Relaxed structures from a DFT study of AlF3 adsorbed on Al-terminated NiAl(100)

They can include metastable forms and reference structures, such as a clean host or a free molecule. Learned potentials proposed many of the starting structures, and made any amorphous part.

A slab (Al49F3Ni36), relaxed in rev-vdW-DF2 with the first 48 atoms held:
88
Lattice="10.3862 0 0 -3.9947 9.5872 0 0 0 25" pbc="T T F"
Al 1.997 0.4 6
Al 5.992 1.198 6
Al -0.399 1.997 6
Al 3.595 2.796 6
Al 7.59 3.595 6
Al 1.198 4.394 6
Al 5.193 5.193 6
Al -1.198 5.992 6
Al 2.796 6.791 6
Al 6.791 7.59 6
Al 0.399 8.389 6
Al 4.394 9.188 6
Ni 0 0 7.44
Ni 3.995 0.799 7.44
Ni 7.989 1.598 7.44
Ni 1.598 2.397 7.44
Ni 5.593 3.196 7.44
Ni -0.799 3.995 7.44
Ni 3.196 4.794 7.44
Ni 7.19 5.593 7.44
Ni 0.799 6.392 7.44
Ni 4.794 7.19 7.44
Ni -1.598 7.989 7.44
Ni 2.397 8.788 7.44
Al 1.997 0.4 8.881
Al 5.992 1.198 8.881
Al -0.399 1.997 8.881
Al 3.595 2.796 8.881
Al 7.59 3.595 8.881
Al 1.198 4.394 8.881
Al 5.193 5.193 8.881
Al -1.198 5.992 8.881
Al 2.796 6.791 8.881
Al 6.791 7.59 8.881
Al 0.399 8.389 8.881
Al 4.394 9.188 8.881
Ni 0 0 10.321
Ni 3.995 0.799 10.321
Ni 7.989 1.598 10.321
Ni 1.598 2.397 10.321
Ni 5.593 3.196 10.321
Ni -0.799 3.995 10.321
Ni 3.196 4.794 10.321
Ni 7.19 5.593 10.321
Ni 0.799 6.392 10.321
Ni 4.794 7.19 10.321
Ni -1.598 7.989 10.321
Ni 2.397 8.788 10.321
Al 1.983 0.417 11.762
Al 5.98 1.184 11.764
Al -0.402 1.992 11.786
Al 3.59 2.776 11.762
Al 7.599 3.612 11.764
Al 1.207 4.372 11.764
Al 5.209 5.206 11.762
Al -1.199 5.995 11.768
Al 2.82 6.792 11.764
Al 6.769 7.596 11.762
Al 0.397 8.389 11.768
Al 4.398 9.193 11.786
Ni 7.93 1.638 13.237
Ni 5.606 3.187 13.189
Ni 3.229 4.771 13.187
Ni 0.816 6.38 13.157
Ni -1.643 8.019 13.195
Ni 3.97 0.74 13.278
Ni 1.591 2.407 13.325
Ni -0.784 4.004 13.255
Ni 7.235 5.639 13.278
Ni 4.782 7.193 13.325
Ni 2.394 8.771 13.256
Ni -3.971 9.572 13.329
Al 2.01 0.44 14.63
Al 5.951 1.192 14.605
Al -0.451 2.006 14.608
Al 3.636 2.809 14.581
Al 7.58 3.635 14.605
Al 1.233 4.423 14.619
Al 5.197 5.151 14.581
Al 2.783 6.747 14.619
Al 6.759 7.563 14.63
Al 4.366 9.232 14.608
Al -1.107 6.003 14.653
Al 0.424 8.3 14.655
F 2.171 0.069 16.423
F 7.165 7.556 16.422
Al -1.403 7.861 16.717
F -1.163 7.7 18.351

A slab (Al49F3Ni36), relaxed in rev-vdW-DF2 with the first 48 atoms held:
88
Lattice="10.3862 0 0 -3.9947 9.5872 0 0 0 25" pbc="T T F"
Al 1.997 0.4 6
Al 5.992 1.198 6
Al -0.399 1.997 6
Al 3.595 2.796 6
Al 7.59 3.595 6
Al 1.198 4.394 6
Al 5.193 5.193 6
Al -1.198 5.992 6
Al 2.796 6.791 6
Al 6.791 7.59 6
Al 0.399 8.389 6
Al 4.394 9.188 6
Ni 0 0 7.44
Ni 3.995 0.799 7.44
Ni 7.989 1.598 7.44
Ni 1.598 2.397 7.44
Ni 5.593 3.196 7.44
Ni -0.799 3.995 7.44
Ni 3.196 4.794 7.44
Ni 7.19 5.593 7.44
Ni 0.799 6.392 7.44
Ni 4.794 7.19 7.44
Ni -1.598 7.989 7.44
Ni 2.397 8.788 7.44
Al 1.997 0.4 8.881
Al 5.992 1.198 8.881
Al -0.399 1.997 8.881
Al 3.595 2.796 8.881
Al 7.59 3.595 8.881
Al 1.198 4.394 8.881
Al 5.193 5.193 8.881
Al -1.198 5.992 8.881
Al 2.796 6.791 8.881
Al 6.791 7.59 8.881
Al 0.399 8.389 8.881
Al 4.394 9.188 8.881
Ni 0 0 10.321
Ni 3.995 0.799 10.321
Ni 7.989 1.598 10.321
Ni 1.598 2.397 10.321
Ni 5.593 3.196 10.321
Ni -0.799 3.995 10.321
Ni 3.196 4.794 10.321
Ni 7.19 5.593 10.321
Ni 0.799 6.392 10.321
Ni 4.794 7.19 10.321
Ni -1.598 7.989 10.321
Ni 2.397 8.788 10.321
Al 1.991 0.403 11.742
Al 0.406 8.383 11.742
Al 5.998 1.204 11.768
Al -0.409 2.001 11.777
Al 3.597 2.805 11.767
Al 7.612 3.604 11.767
Al 1.199 4.394 11.782
Al 5.193 5.217 11.767
Al -1.211 5.972 11.77
Al 2.803 6.785 11.778
Al 6.777 7.571 11.771
Al 4.394 9.188 11.783
Ni 3.989 0.79 13.147
Ni 1.602 2.387 13.242
Ni 5.625 3.245 13.198
Ni 0.765 6.418 13.202
Ni -1.598 7.987 13.172
Ni 2.386 8.792 13.248
Ni -3.956 9.566 13.203
Ni 7.934 1.615 13.29
Ni -0.771 3.985 13.348
Ni 3.233 4.752 13.29
Ni 7.175 5.568 13.333
Ni 4.772 7.213 13.349
Al 2.03 0.379 14.598
Al -0.372 1.937 14.591
Al 3.606 2.703 14.646
Al 7.634 3.579 14.632
Al 1.233 4.41 14.623
Al 5.162 5.226 14.633
Al -1.19 6.036 14.606
Al 2.729 6.793 14.593
Al 6.828 7.615 14.605
Al 0.368 8.41 14.598
Al 4.4 9.226 14.624
Al 5.899 1.175 14.655
F 7.271 3.423 16.425
F 5.16 4.815 16.423
Al 5.475 2.997 16.718
F 5.308 2.771 18.353

A slab (Al49F3Ni36), relaxed in rev-vdW-DF2 with the first 48 atoms held:
88
Lattice="10.3862 0 0 -3.9947 9.5872 0 0 0 25" pbc="T T F"
Al 1.997 0.4 6
Al 5.992 1.198 6
Al -0.399 1.997 6
Al 3.595 2.796 6
Al 7.59 3.595 6
Al 1.198 4.394 6
Al 5.193 5.193 6
Al -1.198 5.992 6
Al 2.796 6.791 6
Al 6.791 7.59 6
Al 0.399 8.389 6
Al 4.394 9.188 6
Ni 0 0 7.44
Ni 3.995 0.799 7.44
Ni 7.989 1.598 7.44
Ni 1.598 2.397 7.44
Ni 5.593 3.196 7.44
Ni -0.799 3.995 7.44
Ni 3.196 4.794 7.44
Ni 7.19 5.593 7.44
Ni 0.799 6.392 7.44
Ni 4.794 7.19 7.44
Ni -1.598 7.989 7.44
Ni 2.397 8.788 7.44
Al 1.997 0.4 8.881
Al 5.992 1.198 8.881
Al -0.399 1.997 8.881
Al 3.595 2.796 8.881
Al 7.59 3.595 8.881
Al 1.198 4.394 8.881
Al 5.193 5.193 8.881
Al -1.198 5.992 8.881
Al 2.796 6.791 8.881
Al 6.791 7.59 8.881
Al 0.399 8.389 8.881
Al 4.394 9.188 8.881
Ni 0 0 10.321
Ni 3.995 0.799 10.321
Ni 7.989 1.598 10.321
Ni 1.598 2.397 10.321
Ni 5.593 3.196 10.321
Ni -0.799 3.995 10.321
Ni 3.196 4.794 10.321
Ni 7.19 5.593 10.321
Ni 0.799 6.392 10.321
Ni 4.794 7.19 10.321
Ni -1.598 7.989 10.321
Ni 2.397 8.788 10.321
Al -1.212 5.976 11.742
Al 6.781 7.576 11.74
Al 0.409 8.408 11.747
Al 2.016 0.424 11.752
Al 5.989 1.215 11.78
Al -0.395 2.006 11.765
Al 3.607 2.802 11.792
Al 7.569 3.587 11.805
Al 1.208 4.386 11.772
Al 5.188 5.173 11.777
Al 2.795 6.779 11.765
Al 4.39 9.193 11.758
Ni -1.597 7.985 13.129
Ni -3.958 9.583 13.15
Ni -0.788 3.994 13.239
Ni 7.174 5.582 13.246
Ni 0.749 6.406 13.169
Ni 4.786 7.205 13.238
Ni 2.407 8.765 13.248
Ni 4.006 0.821 13.298
Ni 7.987 1.602 13.266
Ni 1.585 2.402 13.31
Ni 3.207 4.781 13.31
Ni 5.591 3.195 13.491
Al 1.991 0.345 14.588
Al 6.034 1.066 14.61
Al -0.393 1.951 14.617
Al 1.163 4.452 14.607
Al 5.18 5.329 14.611
Al -1.219 6.03 14.591
Al 2.733 6.803 14.597
Al 6.837 7.627 14.561
Al 0.351 8.359 14.571
Al 4.467 9.169 14.584
Al 3.513 2.778 14.658
Al 7.729 3.628 14.725
Al 5.815 3.242 16.345
F 5.974 1.351 16.426
F 5.233 5.05 16.427
F 3.987 2.875 16.459

A slab (Al49F3Ni36), relaxed in rev-vdW-DF2 with the first 48 atoms held:
88
Lattice="10.3862 0 0 -3.9947 9.5872 0 0 0 25" pbc="T T F"
Al 1.997 0.4 6
Al 5.992 1.198 6
Al -0.399 1.997 6
Al 3.595 2.796 6
Al 7.59 3.595 6
Al 1.198 4.394 6
Al 5.193 5.193 6
Al -1.198 5.992 6
Al 2.796 6.791 6
Al 6.791 7.59 6
Al 0.399 8.389 6
Al 4.394 9.188 6
Ni 0 0 7.44
Ni 3.995 0.799 7.44
Ni 7.989 1.598 7.44
Ni 1.598 2.397 7.44
Ni 5.593 3.196 7.44
Ni -0.799 3.995 7.44
Ni 3.196 4.794 7.44
Ni 7.19 5.593 7.44
Ni 0.799 6.392 7.44
Ni 4.794 7.19 7.44
Ni -1.598 7.989 7.44
Ni 2.397 8.788 7.44
Al 1.997 0.4 8.881
Al 5.992 1.198 8.881
Al -0.399 1.997 8.881
Al 3.595 2.796 8.881
Al 7.59 3.595 8.881
Al 1.198 4.394 8.881
Al 5.193 5.193 8.881
Al -1.198 5.992 8.881
Al 2.796 6.791 8.881
Al 6.791 7.59 8.881
Al 0.399 8.389 8.881
Al 4.394 9.188 8.881
Ni 0 0 10.321
Ni 3.995 0.799 10.321
Ni 7.989 1.598 10.321
Ni 1.598 2.397 10.321
Ni 5.593 3.196 10.321
Ni -0.799 3.995 10.321
Ni 3.196 4.794 10.321
Ni 7.19 5.593 10.321
Ni 0.799 6.392 10.321
Ni 4.794 7.19 10.321
Ni -1.598 7.989 10.321
Ni 2.397 8.788 10.321
Al 7.584 3.611 11.748
Al 1.994 0.397 11.782
Al 5.98 1.18 11.768
Al -0.406 1.971 11.754
Al 3.596 2.79 11.754
Al 1.202 4.412 11.766
Al 5.192 5.216 11.766
Al -1.19 5.993 11.753
Al 2.817 6.809 11.796
Al 6.788 7.586 11.767
Al 0.414 8.382 11.774
Al 4.379 9.174 11.795
Ni 7.945 1.625 13.203
Ni 1.584 2.417 13.224
Ni 5.597 3.211 13.178
Ni -0.799 3.94 13.166
Ni 3.207 4.777 13.213
Ni -1.592 7.993 13.245
Ni 3.979 0.764 13.255
Ni 7.175 5.618 13.286
Ni 0.844 6.429 13.317
Ni 6.4 9.55 13.269
Ni 4.867 7.204 13.358
Ni 2.353 8.791 13.376
Al -1.167 5.902 14.498
Al 5.964 1.256 14.608
Al -0.439 1.996 14.59
Al 3.615 2.799 14.586
Al 7.589 3.603 14.601
Al 1.197 4.379 14.606
Al 5.184 5.148 14.612
Al 2.854 6.761 14.631
Al 4.383 9.244 14.617
Al 1.965 0.532 14.672
Al 6.865 7.595 14.685
Al 0.344 8.379 14.688
F -3.046 7.635 16.493
F -0.118 8.237 16.494
Al -1.793 8.965 16.888
F -1.819 9.082 18.544
